Simulation summary

DFT-r2SCAN run on beta-SiC, erbium-on-carbon substitution, charge +3, Er relaxed off the site, like an interstitial beside a vacancy finished: off-centre shift of erbium relative to the lattice site = 1.01 angstrom